Simulation summary

* RuAs4 [P-1]: r²SCAN+rVV10 K0 122 GPa
* LaTe₂ (lanthanum ditelluride) [P4/nmm, no. 129]: r²SCAN+rVV10 K0 59 GPa
* AlBiYTe₃ [P3̄m1, no. 164]: r²SCAN+D4 K0 23 GPa
* MoTaN₂ [P6̄m2, no. 187]: DFT (r2SCAN) K0 359 GPa
* Cu3Al [Pmmn]: DFT (r2SCAN) K0 152 GPa
* Mg₆CBi₂ [Fm3̄m, no. 225]: DFT (r2SCAN) K0 52 GPa
* Hf2ZrTiN4 [R-3m]: DFT (r2SCAN) K0 271 GPa
* KSbTe2 [Fd-3m]: DFT (r2SCAN) K0 31 GPa